DFT results

| Crystal | Space group | System | Method | Remark | Result |
|---|---|---|---|---|---|
| Al6Sc6SiN11 | Cm | - | WC | - | calculated gap between filled and empty levels 0.000 eV |
| MgH6Cu3O6Cl2 | P-3m1 | neutral Cl interstitial (Cl(i)), 36-atom cell | HSE06 | - | calculated gap between filled and empty levels 0.000 eV; net spin moment of the cell 5 μB; largest spin moment on one atom 0.693 μB |
| Ga5AuTe8 | C2 | - | WC | - | calculated gap between filled and empty levels 0.000 eV |
| ordered Ge0.875Si0.125 | P-4m2 | neutral Si interstitial (Si(i)), 32-atom cell | GFN1-xTB (tight binding) | - | calculated gap between filled and empty levels 0.000 eV |
| ordered Ta0.25Nb0.75P | Cm | - | HSEsol | - | calculated gap between filled and empty levels 0.000 eV |
| Pb3CdSn3Te7 | P1 | - | r²SCAN+SOC | - | calculated gap between filled and empty levels 0.175 eV |
| Na2SVO4F3 | P-1 | - | HSE06 | - | calculated gap between filled and empty levels 3.325 eV; largest spin moment on one atom 1.641 μB |
| hexagonal WSi2 | P6222 | Bi substituting for Si, 1 in 18 | r2SCAN | - | calculated gap between filled and empty levels 0.000 eV |
| In4CdMgO8 | R3m | neutral In interstitial (In(i)), 28-atom cell | SOGGA | - | calculated gap between filled and empty levels 0.000 eV |
| Sn2Hf2S5Se3 | P3m1 | substitutional I impurity at the S site (I(S)) (site 4 of 5), 1 in 15 | HSE06+D3(BJ) | - | calculated gap between filled and empty levels 0.000 eV |
| AuPd2AgO4 | P2/m | - | vdW-DF-C09 | - | calculated gap between filled and empty levels 0.000 eV |
| FeCrSi | F-43m | substitutional In impurity at the Si site (In(Si)), 1 in 16 | PBEsol | - | calculated gap between filled and empty levels 0.000 eV |
| Ba3SiO5 | I4/mcm | substitutional Cr impurity at the Si site (Cr(Si)), 1 in 4 | vdW-DF-cx | - | calculated gap between filled and empty levels 0.916 eV |
| RbGeVCl6 | P312 | neutral He interstitial (He(i)), 27-atom cell | HSEsol | - | calculated gap between filled and empty levels 1.553 eV; net spin moment of the cell 6 μB; largest spin moment on one atom 1.861 μB |
| double perovskite UMgBa2O6 | - | substitutional In impurity at the Mg site (In(Mg)), 1 in 4 | DSH | - | calculated gap between filled and empty levels 3.593 eV; net spin moment of the cell 1 μB; largest spin moment on one atom 1.098 μB |
| LuFrS2 | P63/mmc | substitutional Hf impurity at the Lu site (Hf(Lu)), 1 in 8 | HSE06 | - | calculated gap between filled and empty levels 0.000 eV |
| ReCoBa2O6 | Fm-3m | substitutional Ta impurity at the Re site (Ta(Re)), 1 in 4 | PBEsol | not the ground state | calculated gap between filled and empty levels 0.000 eV |
| Ga2In5P3As4 | Cm | neutral As vacancy defect (v(As)) (site 2 of 4), 42-atom cell | r²SCANh | doubtful | calculated gap between filled and empty levels 0.000 eV; net spin moment of the cell 0.500 μB; largest spin moment on one atom 0.074 μB |
| Ga4Al2P5As | P3m1 | neutral Ga vacancy (site 2 of 4), 36-atom cell | r2SCAN | - | calculated gap between filled and empty levels 0.000 eV |
| Ga4In3AsSb6 | Cm | neutral antisite In on the Sb sublattice (In(Sb)) (site 3 of 6), 42-atom cell | PBEsol | - | calculated gap between filled and empty levels 0.000 eV |
| Mg8O2AsS5 | Cc | middle pair | AM05 | - | calculated gap between filled and empty levels 0.372 eV |
| Hg2B23P10As10Sb5 | P1 | close pair | LDA | - | calculated gap between filled and empty levels 0.069 eV |
| BiAlPt2Zr2 | Fdd2 | substitutional Ag impurity at the Pt site (Ag(Pt)), 1 in 8 | HSE06 | - | calculated gap between filled and empty levels 0.000 eV |
| BiInO3 | R3c | Ge substituting for Bi, 1 in 8 | HSE06 | - | calculated gap between filled and empty levels 2.022 eV; net spin moment of the cell 1 μB; largest spin moment on one atom 0.190 μB |